DFT results

amorphous SiOCN containing 11 atomic percent hydrogen (modeled as Si₄₀O₄₀N₁₈C₁₀H₁₄), reaction Si-N + HCl → Si-Cl + H-N of one molecule with one Si-N bond, at one 1.69 Å bond picked for a low transition state, with the attacked Si bonded to 2 O and 2 N, and the leaving N to 1 H and 2 Si at angles of 117° and 135° to the bond, with the molecule beside it, before it reacts | r2SCAN+rVV10 (remark: the glass is a bond-switching model) | separation between the Si under attack and the departing N: 1.69 Å | Si(attacked)–Cl(molecule) distance: 3.98 Å | separation between the incoming molecule's Cl and the transferred H: 1.30 Å | interatomic distance between the departing N and the migrating H: 4.13 Å
gaseous WEtF5, name: ethylpentafluorotungsten | PBE0-D3(BJ)//ωB97X-D3(BJ) (remark: not checked against measurements) | vertical ionization energy: 10.94 eV | adiabatic ionisation energy: 9.56 eV | EA_vert: 2.17 eV | adiabatic electron affinity: 2.65 eV | negative-ion vertical detachment energy: 3.26 eV
I + Re system (two neutral atoms in free space), most stable electronic state found, E = 0 for the dissociated atoms | scalar-relativistic PBE0 (remark: not checked against measurements) | interatomic potential at 0.4 Å: 8522.4 eV | interatomic potential at 0.45 Å: 5908.0 eV | interatomic potential at 0.5 Å: 4235.9 eV | interatomic potential at 0.6 Å: 2337.1 eV | interatomic potential at 0.7 Å: 1344.6 eV | interatomic potential at 0.8 Å: 798.3 eV
Ni adatom on free-standing 1H-MoS₂ monolayer with a MoS_6 vacancy, one Mo removed with all six nearest S | r2SCAN+rVV10 (remark: this method missed its lab check; the empty opening is metastable) | −ΔE_ads at the most stable site, relative to the free atom: 5.44 eV | energy at the most stable site relative to bulk Ni: -0.60 eV | lowest-energy-site energy with respect to an adatom on the pristine monolayer: -2.17 eV
Si0.5Ge0.5(100), with OH on each dimer's Si and H on its Ge, on alternate sides of the row, band of the bend of GeH bonded to Ge and two Si (4 modes per cell), slab model with a cell area of 1.2 nm² | rev-vdW-DF2 (remark: not checked against measurements; one random arrangement of the alloy) | per-cell infrared absorption intensity for light polarized normal to the surface: 2.7 km/mol
amorphous-phase Ga₂O₃, O atom (bonded to 3 Ga; to 4 Ga without the defect; 2.76 Å from the defect) at interstitial H (charge -1; as H on metal; nearest metals Ga at 1.6 Å, Ga at 1.9 Å, Ga at 2.8 Å, Ga at 2.9 Å and Ga at 2.9 Å) | r²SCAN (remark: not checked against measurements; a learned potential made the glass; usually not the lowest form at this charge; without the cell's charged background, about 0.2 eV higher per unit of positive charge; with the core hole its sign may differ) | initial-state O 1s core-level binding energy shift relative to the O average in the defect-free film: -0.31 eV | O 1s BE shift (initial state only, same atom, defective minus pristine): -0.21 eV
amorphous phase of In-Ga-Zn-O with 2:1:1 cation stoichiometry, Zn atom (bonded to 3 O and 1 H; to 3 O without the defect; 1.69 Å from the defect) at interstitial H (charge -1; as H on metal; nearest metals Zn at 1.7 Å, Zn at 1.7 Å, In at 2.5 Å, Ga at 3.0 Å and Zn at 3.2 Å) | HSE06 on r2SCAN geometries (remark: such values missed their lab check; a learned potential made the glass; usually not the lowest form at this charge) | zinc-67 quadrupolar coupling C_Q: -19.2 MHz
4H-silicon carbide, chlorine replacing carbon, polytype 4H, site C_h, q = +3, N_def = 1E20 cm^-3, carrier scattering excluded | r2SCAN + T-matrix and Boltzmann transport (remark: this method missed its lab check on dopants that give free carriers) | mean inverse phonon lifetime at 2 THz from the defect mass difference alone: 0.052 ns⁻¹ | mean inverse phonon lifetime at 3 THz from the defect mass difference alone: 0.28 ns⁻¹ | mean inverse phonon lifetime at 4 THz from the defect mass difference alone: 1.0 ns⁻¹ | mean inverse phonon lifetime at 6 THz from the defect mass difference alone: 7.9 ns⁻¹ | mean inverse phonon lifetime at 8 THz from the defect mass difference alone: 47 ns⁻¹ | mean inverse phonon lifetime at 12 THz from the defect mass difference alone: 23 ns⁻¹